DFT results

Crystal & Symmetry & Case & Functional & Remark & Result \\
\hline
α-cristobalite SiO2(101) with 4.9 Q³ silanols/nm² & - & O atom (in C4H10GaO3; bonded to O and Ga; accepting an H bond from O) of the adsorbed product of the step O-GaEt2* + O3 → O-GaEt(OOOEt)* (earlier: GaEt3 binds at O-H and loses Et as C2H6), at a coverage of 0.61/nm² & HSE06 ΔSCF on r²SCAN+rVV10 geometries & not checked against measurements; the product may have lower forms & O 1s core-level shift with respect to O bound to another O in gaseous O3 -3.99 eV \\
SiO2 layer on the 4H-SiC(11-20) surface & - & C atom (bonded to 3 Si at 1.79 to 1.80 Å; 2.1 Å from the defect's centre; 3.6 Å into the 4H-SiC from the interface) at a Si vacancy (charge -2; spin moment 2 μB; 5.3 Å into the 4H-SiC from the interface) in a stack & hybrid DFT (HSE06) & one small model of the interface & q_IAO(C) in the ground state -1.17 e \\
hydroxyl-covered monoclinic HfO2(-111) with OH densities of 2.3 nm⁻² (terminal) and 2.3 nm⁻² (bridging) & - & C atom (in C11H19O2; bonded to H and 2 C) of reacted 2,2,6,6-tetramethyl-3,5-heptanedione (enol) (split into C11H19O2 (on Hf) and H (on O)), at a coverage of 0.57/nm² & HSE06 ΔSCF on r²SCAN+rVV10 geometries & not checked against measurements; other products may be lower & core-level C 1s binding-energy shift (relative to C bonded to H and 2 C in gaseous Hthd) -0.44 eV \\
amorphous In-Ga oxide (In:Ga = 1:1) & - & In atom (bonded to 6 O; 3.64 Å from the defect) at an O vacancy with one H 3.4 Å away (charge -1; as H on metal; the missing O was bonded to 3 In and 1 Ga; the metals nearest to the vacant site are In at 1.5 Å, In at 2.0 Å, Ga at 2.2 Å, In at 3.3 Å and Ga at 3.6 Å) & DFT (r2SCAN) & not checked against measurements; a learned potential made the glass; metals trap two of the electrons, and in HSE06 such forms are almost never as stable as charge +1; without the cell's charged background, about 0.2 eV higher per unit of positive charge; with the core hole its sign may differ & initial-state In 1s core-level binding energy shift relative to the In average in the defect-free film -0.08 eV; In 1s BE shift (initial state only, same atom, defective minus pristine) -0.06 eV \\
reaction CH3CH2I* → CH3CHI* + H* on Ru(0001) precovered with 1.3 DMPD per nm² & - & 1.59 nm² cell, dmpd: 2,4-dimethylpentadienyl & RPBE//rev-vdW-DF2 & only an estimate, as no saddle converged; further bonds break past the saddle & activation energy from the adsorbed reactant 1.18 eV; ETS − E(separately adsorbed products) 0.80 eV \\
lone niobium adatom on suspended monolayer 1H-WSe2 with one oxygen dopant replacing an Se atom of the upper face & - & - & RPBE on r²SCAN+rVV10 geometries & not checked against measurements; the highest hop lies on one face, not in the crossing; assumes that the spin changes freely; at its deepest site the atom has taken the place of one W, which it pushed off; a lower state that displaces an atom of the sheet isn't counted & through-sheet diffusion barrier from the deepest site 1.57 eV \\
clean, 2×1-reconstructed (001) face of silicon & - & band of the antisymmetric B-H stretch of BH2 bonded to Si and Sn (one mode per cell) at the reacting site after the step BH3(g) → BH2* + H* (at the two atoms of one dimer (bare Si and bare Sn)), cell covering 2.4 square nanometres & DFT-PBEsol & the product may have lower forms & average interatomic distance in the bonds that stretch 1.212 Å \\
hydrogen-terminated germanium (100)-(2×1) with one hydrogen atom at each end of every dimer & - & band of the Ge-N stretch of N bonded to two C and Ge (mixed with the motion of the slab's own bonds; the lower in wavenumber of 2 such; one mode per cell) at the reacting site after the step Ge-H* + Hf(NEtMe)4 → Ge-NEtMe* + HfH(NEtMe)3, cell covering 1.3 square nanometres & DFT-PBEsol & the product may have lower forms & average interatomic distance in the bonds that stretch 1.858 Å \\
wurtzite ZnO & P63mc & Pt on Zn's site, in its lowest form at each charge & hybrid DFT (HSE06) & the spin is unsure; not checked against measurements & relaxation volume ΔV_rel of the 0 charge state 8.8 Å^3; biaxial strain coefficient of the formation energy, (001) plane, tensile strain positive, charge state q = 0 -204 meV/%; strain derivative of the defect formation energy for uniaxial stress along [100] (tensile strain positive), charge state 0, minimum over defect orientations -108 meV/%; highest slope of formation energy vs. tensile strain among defect orientations, uniaxial stress along [100], charge 0 -32 meV/% \\
H interstitial near the SiO2/GaN(1-100) interface & - & 2.9 Å into the amorphous SiO2 from interface 2, bonded to 1 O at charge +1, bonded to 2 Ga at charge -1, Fermi level at the VBM of GaN, against H2 molecules & hybrid DFT (HSE06) & one site in one model; not checked against measurements & ΔHf (q = 0) 2.27 eV \\
Mo (molybdenum) & Im-3m, cubic & substitutional-interstitial Al-H pair (Al on the Mo site), 108-site supercell, pair separation 1.81 Å, 2 common host neighbors, H coordinated by 3 Mo & PBEsol on rescaled r²SCAN geometries & not checked against measurements & binding energy Eb (positive values indicate an attractive interaction) 0.039 eV \\
hydroxylated α-Al2O3(0001) with 15.3 bridging OH per nm² & - & reaction O-Zr(NEtMe)3* + H2O → O-Zr(NEtMe)2(OH)* + HNEtMe (co-reactant's ligand exchange; following O-H* + Zr(NEtMe)4 → O-Zr(NEtMe)3* + HNEtMe; the grafted Zr is bonded to one O and two OH of the surface), calculated in a cell of 1.37 square nanometers & r²SCAN+rVV10 & - & ZPE correction to E_ads (before reaction) 0.09 eV; ΔZPE (separated reactants → separated products) 0.09 eV \\
non-crystalline In-Ga oxide of metal composition In:Ga = 3:1 & - & O atom (bonded to 3 In at 2.06 to 2.09 Å) (the lower in coupling of 2 such), defect-free, melt-quenched sample 7 & LAK on r²SCAN geometries & such values missed their lab check; a learned potential made the glass & ¹⁷O quadrupole coupling constant (C_Q) 3.32 MHz \\
diffusion of the interstitial O in bulk RuAl & - & - & DFT-PBEsol & the same calculation in r2SCAN missed its lab check & activation barrier for migration 1.38 eV \\
non-crystalline In-Ga oxide of metal composition In:Ga = 2:1 & - & O atom (bonded to 2 In and 1 Ga; 3.78 Å from the defect) at an O vacancy holding one H (charge -1; as H on metal; the missing O was bonded to 4 In; nearest metals In at 2.1 Å, In at 2.2 Å, In at 2.3 Å, In at 2.4 Å and Ga at 2.7 Å) & DFT (r2SCAN) & not checked against measurements; a learned potential made the glass; it may ionize in a larger cell; metals trap two of the electrons, and in HSE06 such forms are almost never as stable as charge +1; without the cell's charged background, about 0.2 eV higher per unit of positive charge; with the core hole its sign may differ & initial-state O 1s core-level binding energy shift relative to the O average in the defect-free film -0.65 eV; O 1s BE shift (initial state only, same atom, defective minus pristine) -0.10 eV \\
anatase TiO2 with 1 Gd for Ti and 1 interstitial H in 16 formula units & - & lowest arrangement found, stress-free, space group P1, the ideal anatase cell's axes a ≤ b & DFT (LDA) & the same calculation in PBEsol on the r2SCAN+rVV10 structure missed its lab check & optical dielectric constant along the a axis 6.42; ion-clamped dielectric constant along b 6.61; cc component of the high-frequency dielectric tensor ε∞ 5.98 \\